{"compound": "rhombohedral Y8SnBi3Te4", "space_group": "R-3m", "method": "r2SCAN+rVV10", "small-sphere absorption in water over the 400–700 nm range [μm²/μm³]": 13, "small-sphere absorption in water over the 700–1350 nm range [μm²/μm³]": 11}
{"compound": "orthorhombic SrAuSn2", "space_group": "Cmcm", "method": "r2SCAN", "small-sphere absorption in water over the 400–700 nm range [μm²/μm³]": 17, "small-sphere absorption in water over the 700–1350 nm range [μm²/μm³]": 7.2}
{"compound": "tetragonal RhPt6Cu", "space_group": "P4/mmm", "method": "r2SCAN", "small-sphere absorption in water over the 400–700 nm range [μm²/μm³]": 11, "small-sphere absorption in water over the 700–1350 nm range [μm²/μm³]": 2.0}
{"compound": "tetragonal Ca2RhPd3Sn4", "space_group": "P-4m2", "method": "r2SCAN", "small-sphere absorption in water over the 400–700 nm range [μm²/μm³]": 31, "small-sphere absorption in water over the 700–1350 nm range [μm²/μm³]": 4.5}
{"compound": "orthorhombic ScNiRuAl", "space_group": "Pmmm", "method": "r2SCAN", "small-sphere absorption in water over the 400–700 nm range [μm²/μm³]": 17, "small-sphere absorption in water over the 700–1350 nm range [μm²/μm³]": 4.3}
{"compound": "orthorhombic Ti3RhIr2", "space_group": "Cmmm", "method": "r2SCAN", "small-sphere absorption in water over the 400–700 nm range [μm²/μm³]": 9.1, "small-sphere absorption in water over the 700–1350 nm range [μm²/μm³]": 5.1}
{"compound": "monoclinic Mg3Au4Ga7", "space_group": "C2/m", "method": "r2SCAN", "small-sphere absorption in water over the 400–700 nm range [μm²/μm³]": 8.8, "small-sphere absorption in water over the 700–1350 nm range [μm²/μm³]": 2.5}
{"compound": "Sc4CuC2Bi", "space_group": "P-6m2", "method": "r2SCAN", "small-sphere absorption in water over the 400–700 nm range [μm²/μm³]": 15, "small-sphere absorption in water over the 700–1350 nm range [μm²/μm³]": 7.4}
{"compound": "tetragonal BaPd4Al8", "space_group": "I4/mmm", "method": "r2SCAN", "small-sphere absorption in water over the 400–700 nm range [μm²/μm³]": 15, "small-sphere absorption in water over the 700–1350 nm range [μm²/μm³]": 5.0}
{"compound": "tetragonal CaLa2MgN", "space_group": "P4/mmm", "method": "r2SCAN+rVV10", "small-sphere absorption in water over the 400–700 nm range [μm²/μm³]": 27, "small-sphere absorption in water over the 700–1350 nm range [μm²/μm³]": 9.9}
{"compound": "cubic Y6Mg23Rh", "space_group": "Fm-3m", "method": "r2SCAN", "small-sphere absorption in water over the 400–700 nm range [μm²/μm³]": 16, "small-sphere absorption in water over the 700–1350 nm range [μm²/μm³]": 3.4}
{"compound": "tetragonal La5PdZn4", "space_group": "P4/mmm", "method": "r2SCAN", "small-sphere absorption in water over the 400–700 nm range [μm²/μm³]": 21, "small-sphere absorption in water over the 700–1350 nm range [μm²/μm³]": 5.4}